First-principles data

We ran PBEsol on metacinnabar (HgS) (remark: doubtful) and found that its ⟨dNN⟩ is 2.548 angstrom and its average distance from the Hg site to its 4 nearest neighbors is 2.548 angstrom.